Task: estimate the ωB97M-V//r2SCAN+rVV10 result for the reaction Hf(NMe2)4 → HfC8H24N4(H)* (in which the surface's O-H bond parts, with what it took from the surface in brackets; Hf(NMe2)4 = tetrakis(dimethylamido)hafnium) at a full inhibitor layer of CF3C2H4SH (bound by CF3C2H4SH + OH* → C3H4SF3* + H2O; 3.3 per nm²) on a-HfO2 with a surface OH coverage of 6.7 per nm² (1.19 nm² cell) (remark: not checked against measurements; one patch of a glass that a learned potential made).
Answer: ΔE_rxn (separated reactants → adsorbed products) -1.65 eV

Q: What does rev-vdW-DF2//r2SCAN+rVV10 give for the reaction C4H9S* + H2O → BuSH + OH* at a full inhibitor layer of butanethiol (bound by BuSH + OH* → C4H9S* + H2O; 3.8 per nm²) on disordered RuO2 layer on Ru(0001), with 3.8 OH per nm² (a model of ruthenium's native oxide) (1.57 nm² cell) (remark: r2SCAN+rVV10 missed its lab check on layers' densities and losses; its electronic state is in doubt; one patch of a glass that a learned potential made)?
A: The ΔE_rxn (separated reactants → adsorbed products) is 1.07 eV, the ΔE_rxn (separated reactants → separated products) is 1.56 eV and the product desorption energy is 0.49 eV.

Task: estimate the rev-vdW-DF2//r2SCAN+rVV10 result for the reaction [C2H3O2]* + Ru(acac)2(CO)2 → [C2H3O2]Ru(acac)2(CO)* + CO (Ru(acac)2(CO)2 = bis(acetylacetonato)dicarbonylruthenium) at a full inhibitor layer of acetic acid (bound by AcOH → C2H3O2* + ½ H2; 7.6 per nm²), less one molecule per cell, on clean (0001) facet of Ru (1.57 nm² cell) (remark: not checked against measurements).
Answer: ΔE_rxn (separated reactants → adsorbed products) 1.27 eV

Q: What does HSE06-D3(BJ)//r2SCAN+rVV10 give for the reaction O-[C10H23Si]* + Hf(NMe2)4 → O-Hf(NMe2)3* + [C10H23Si]NMe2 (Hf(NMe2)4 = tetrakis(dimethylamido)hafnium) at a full inhibitor layer of (dimethylamino)dimethyl(octyl)silane (bound by SiMe2(nOct)(NMe2) + H* → SiC10H23* + C2H7N; 2.8 per nm²), less one molecule per cell, on a-SiO2 with a surface OH coverage of 4.1 per nm² (1.45 nm² cell) (remark: not checked against measurements; one patch of a glass that a learned potential made; other bonds change too; the reference layer relaxed to a lower form; the slab has a lower form)?
A: The ΔE_rxn (separated reactants → adsorbed products) is -0.27 eV.

Q: What does rev-vdW-DF2//r2SCAN+rVV10 give for the reaction RuO4 → RuO4* (between the inhibitors) at a full inhibitor layer of thiophene (bound by thiophene → C4H3S* + ½ H2; 4.7 per nm²) on clean (111) facet of Cu (1.48 nm² cell) (remark: not checked against measurements; the inhibitors move aside, over an unknown barrier)?
A: The ΔE_rxn (separated reactants → adsorbed products) is -1.40 eV.

Task: estimate the HSE06-D3(BJ)//r2SCAN+rVV10 result for the reaction Ru(tmm)(CO)3 → Ru(tmm)(CO)2* + CO (Ru(tmm)(CO)3 = tricarbonyl(trimethylenemethane)ruthenium) at a full inhibitor layer of butanethiol (bound by BuSH + NH2* → C4H9S* + NH3; 3.4 per nm²) on 2×1 reconstruction of Si(100) with one NH2 and one H coadsorbed on each dimer and NH2 at the same end of every dimer in a row (1.18 nm² cell) (remark: not checked against measurements).
Answer: ΔE_rxn (separated reactants → adsorbed products) 1.68 eV and ΔE_rxn (separated reactants → separated products) 1.18 eV

Task: estimate the HSE06-D3(BJ)//r2SCAN+rVV10 result for the reaction O-H* + MoO2(acac)2 → O-MoO2(acac)* + Hacac (MoO2(acac)2 = bis(acetylacetonato)dioxomolybdenum) at a full inhibitor layer of (dimethylamino)trimethylsilane (bound by SiMe3(NMe2) + H* → SiC3H9* + C2H7N; 2.7 per nm²) on a-Al2O3 with a surface OH coverage of 7.2 per nm² (1.11 nm² cell) (remark: not checked against measurements; one patch of a glass that a learned potential made; the slab has a lower form).
Answer: ΔE_rxn (separated reactants → adsorbed products) -0.62 eV and ΔE_rxn (separated reactants → separated products) -0.30 eV

Q: What does r2SCAN+rVV10 give for the reaction [C4H9S]* + MoF6 → F* + [C4H9S]MoF5* at a full inhibitor layer of butanethiol (bound by BuSH → C4H9S* + ½ H2; 5.9 per nm²) on clean (110) facet of Mo (1.54 nm² cell) (remark: not checked against measurements)?
A: The ΔE_rxn (separated reactants → adsorbed products) is -1.59 eV and the ΔE_rxn (separated reactants → separated products) is 2.26 eV.

Task: estimate the rev-vdW-DF2//r2SCAN+rVV10 result for the reaction Mo(C6H6)* + H2 → MoH(C6H6·H)* on hydroxylated monoclinic ZrO2(-111), with 4.5 bridging OH per nm², carrying the product of Mo(C6H6)2 → Mo(C6H6)* + C6H6 (1.33 nm² cell) (remark: not checked against measurements; the precursor's own reaction is doubtful).
Answer: ΔE_rxn (separated reactants → adsorbed products) -0.30 eV

Q: What does rev-vdW-DF2//r2SCAN+rVV10 give for the reaction Mo(CO)6 → Mo(CO)5* + CO* at a full inhibitor layer of trimethoxy(phenyl)silane (bound by SiPh(OMe)3 → SiC8H11O2* + CH3O*; 1.1 per nm²), less one molecule per cell, on clean TiN (100) facet (1.78 nm² cell) (remark: not checked against measurements; its electronic state is in doubt)?
A: The ΔE_rxn (separated reactants → adsorbed products) is -2.19 eV.

Task: estimate the HSE06-D3(BJ)//r2SCAN+rVV10 result for the reaction Mo(PhEt)2 → MoC8H10(H)* + C8H10* (addition of the surface's O-H to its PhEt ligand and its Mo, with what it took from the surface in brackets, in which further bonds part too; Mo(PhEt)2 = bis(ethylbenzene)molybdenum) on a-InGaZnO4 with a surface OH coverage of 6.9 per nm² (1.16 nm² cell) (remark: not checked against measurements; one patch of a glass that a learned potential made; the slab has a lower form).
Answer: reaction energy from the separated reactants to the adsorbed products, with the surface annealed -0.73 eV

Task: estimate the r2SCAN+rVV10 result for the reaction Si-H* + HfCp(NMe2)3 → Si-NMe2* + HfH(C5H5)(NMe2)2 (HfCp(NMe2)3 = (cyclopentadienyl)tris(dimethylamido)hafnium) on hydrogen-terminated 4H-SiC(0001) surface with one H bonded to each topmost Si (0.98 nm² cell) (remark: not checked against measurements; on the hexagonally stacked one of this polytype's two terraces).
Answer: ΔE_rxn (separated reactants → adsorbed products) 0.11 eV, ΔE_rxn (separated reactants → separated products) 0.74 eV and product desorption energy 0.62 eV

Q: What does HSE06-D3(BJ)//r2SCAN+rVV10 give for the reaction HfCl4 → HfCl4 (which only trades Cl with the surface, and is left with no bond to it) on β-Si3N4(0001) with 6.0 Cl and 6.0 NH per nm² (1.50 nm² cell) (remark: not checked against measurements; a product has no bond to the surface, and might desorb)?
A: The ΔE_rxn (separated reactants → adsorbed products) is -0.45 eV.

Task: estimate the rev-vdW-DF2//r2SCAN+rVV10 result for the reaction MoCl5 → MoCl4* + Cl* at a full inhibitor layer of pyridine (bound by pyridine → C5H4N* + ½ H2; 5.2 per nm²) on bare c-TaN(100) (distorted) (1.54 nm² cell) (remark: not checked against measurements; a product has no bond to the surface, and might desorb; its electronic state is in doubt; the ideal slab's distortion is peculiar to this cell; the reference layer relaxed to a lower form).
Answer: ΔE_rxn (separated reactants → adsorbed products) -0.91 eV

Task: estimate the optB88-vdW//r2SCAN+rVV10 result for the reaction MoOF3* + H2 → MoHF3(OH)* on amorphous MoO3 with 4.1 OH per nm² (a model of molybdenum's native oxide), carrying the product of O-H* + MoOF4 → O-MoOF3* + HF (1.46 nm² cell) (remark: not checked against measurements; one patch of a glass that a learned potential made; the precursor's own reaction is doubtful).
Answer: ΔE_rxn (separated reactants → adsorbed products) 1.05 eV

Q: What does r2SCAN+rVV10 give for the reaction Ru(CO)3(C4H5)* + H2 → Ru(CO)2(C4H5)(H2)* + CO on wurtzite CoO(0001) with 5.7 bridging OH per nm² (a model of cobalt's native oxide), carrying the product of Ru(tmm)(CO)3 → C7H5O3Ru* + H* (by C-H scission, and then H2O leaves to the gas, taking the surface's OH with it) (1.40 nm² cell) (remark: not checked against measurements; the precursor's own reaction is doubtful)?
A: The ΔE_rxn (separated reactants → adsorbed products) is 1.11 eV, the ΔE_rxn (separated reactants → separated products) is 1.61 eV and the product desorption energy is 0.50 eV.

Task: estimate the optB88-vdW//r2SCAN+rVV10 result for the reaction MoF6 → MoF5* + F* on OH-terminated wurtzite ZnO(0001) with a bridging hydroxyl density of 5.6 nm⁻² (1.08 nm² cell) (remark: not checked against measurements; other bonds change too; the polar slab has an unscreened field).
Answer: ΔE_rxn (separated reactants → adsorbed products) -3.21 eV

Q: What does HSE06-D3(BJ)//r2SCAN+rVV10 give for the reaction O-H* + HfCl4 → O-HfCl3* + HCl at a full inhibitor layer of trimethoxy(propyl)silane (bound by Si(nPr)(OMe)3 + H* → SiC5H13O2* + CH4O; 2.0 per nm²), less one molecule per cell, on amorphous WO3 with 4.1 OH per nm² (a model of tungsten's native oxide) (1.46 nm² cell) (remark: not checked against measurements; one patch of a glass that a learned potential made; other bonds change too)?
A: The ΔE_rxn (separated reactants → adsorbed products) is -0.82 eV and the ΔE_rxn (separated reactants → separated products) is -0.61 eV.

Q: What does r2SCAN+rVV10 give for the reaction HfCl4 → HfCl3* + Cl* (opening one of the surface's Si-Si bonds) on Si0.5Ge0.5(100) terminated with OH on the Si atom and H on the Ge atom of every dimer, on alternate sides of the row (1.22 nm² cell) (remark: not checked against measurements; one random arrangement of the alloy)?
A: The ΔE_rxn (separated reactants → adsorbed products) is 1.38 eV.